Ti2WGe2 (P4/mbm) | DFT (PBEsol) | bulk modulus: 180 GPa